Simulation summary

Calculations on the ilmenite-type KSbO₃(10-11) surface (9.1 Å thick film) with r²SCAN+D3(BJ) yield an electron affinity (EA) of 1.7 eV.
With DFT-PBEsol, we obtain for Na4Br3Cl (Pm-3m) a V/N of 25 Å³ per atom.
With DFT-PBE, we obtain for substitutional Y on the Sc site (Y(Sc)) (site 4 of 4) in ordered Sc₀.₈₇₅In₀.₁₂₅N (C2/m, #12) (1/21 substitution) a calculated largest spacing between adjacent energy levels near the Fermi level of 0.396 eV and a calculated HOMO-LUMO gap of 0.396 eV.
With DFT-PBEsol, we obtain for hexagonal Pd₂Si an E_form of -0.8 eV atom⁻¹. Experiment gives it a formation enthalpy of -240.2 kJ/mol.